Task: estimate the PBEsol+SOC result for plutonium oxybromide [#129].
Answer: total magnetic moment per atom 1.56 μB per atom

Q: What does r2SCAN meta-GGA give for Ba4HfRu3O12 (barium hafnium ruthenium oxide) [#166]?
A: The total magnetic moment per atom is 0.20 μB per atom.

Q: What does DFT-LDA give for CrZn4Ir4 intermetallic [#8]?
A: The total magnetic moment per atom is 0.17 μB per atom.

Task: estimate the r2SCAN meta-GGA result for the (010) face of double perovskite CoCa2TeO6 (11.2 Å thick film).
Answer: total magnetic moment per atom 0.40 μB per atom

Task: estimate the BEEF-vdW result for the (110) surface of Fe8Ga [I4/mmm] (17.9 Å film).
Answer: total magnetic moment per atom 2.17 μB per atom

Task: estimate the HSE06 hybrid DFT result for the (001) face of LaFeSi2 (lanthanum iron silicide) [#63] (4.0 Å thick film).
Answer: total magnetic moment per atom 0.71 μB per atom

Q: What does vdW-DF-cx give for the (110) face of CrMnIrSi (chromium manganese iridium silicide) [#216] (4.1 Å thick film)?
A: The total magnetic moment per atom is 1.93 μB per atom.

Task: estimate the DFT (PBEsol) result for the (110) face of CrCu8 intermetallic [#139] (10.8 Å thick film).
Answer: total magnetic moment per atom 0.42 μB per atom

Task: estimate the HSE06 hybrid DFT result for the (010) surface of FeCoPt2 [Cm] (8.0 Å film).
Answer: total magnetic moment per atom 1.57 μB per atom

Q: What does DFT (PBEsol) give for the (311) face of L12 Fe3Ge (4.3 Å thick film) (remark: doubtful: the cells may differ in a second way, such as a distortion that only some of them made, so their differences needn't come from the stated change)?
A: The total magnetic moment per atom is 1.76 μB per atom.

Q: What does r2SCAN meta-GGA give for the (10-10) face of RuCoNi2 intermetallic [#166] (5.9 Å thick film)?
A: The total magnetic moment per atom is 0.97 μB per atom.

Task: estimate the HISS result for Ni4Au2Ag3 [C2/m].
Answer: total magnetic moment per atom 0.44 μB per atom